| Compound | Space group | System | Method | Remark | Calculated band gap [eV] | experimental value |
|---|---|---|---|---|---|---|
| KPb₂Cl₅ (potassium lead chloride) | #14 | r2SCAN+rVV10 optimized structure | an optimally tuned hybrid with spin-orbit coupling | it relaxed far from the starting structure | 5.1 | band gap 4.79 eV (monoclinic) |
| Rb3Sb2Br9 | P-3m1 | - | HSE06, corrected for spin-orbit coupling | - | 2.3 | optical gap 2.48 eV |
| Rb₂ZrF₆ (rubidium hexafluorozirconate) | #164 | - | HSEsol | - | 9.3 | - |
| tetragonal calcium wolframate | - | single point on the r2SCAN geometry | DD-r2SCANH with spin-orbit coupling | - | 7.0 | - |